{"formula": "Sc6Te5BrS6", "sg": "P-1", "case": "far pair", "xc": "DFT (r2SCAN)", "shortest distance between the two Br atoms [Å]": 5.431}